Formula; Space group; Case; Theory; Remark; Result
UPdAs; C2/m; -; r2SCAN; the crystal is unstable; exothermicity of the reaction with ice 2.13 eV per molecule
U2PS; R-3m; -; r2SCAN; -; exothermicity of the reaction with ice 2.88 eV per molecule
U3PtP3; R3m; -; r2SCAN; the crystal is unstable; exothermicity of the reaction with ice 2.33 eV per molecule
USiS; P4/nmm; -; r2SCAN; the crystal is unstable; exothermicity of the reaction with ice 3.82 eV per molecule
UCuAs2; P4/nmm; -; r2SCAN; the crystal is unstable; exothermicity of the reaction with ice 1.34 eV per molecule
URuB4; Cmmm; species: ice, start: crystal; PBE; -; "exothermicity of the reaction with ice 0.78 eV per molecule; first-step gravimetric water uptake from ice, relative to the starting solid 8.5 %"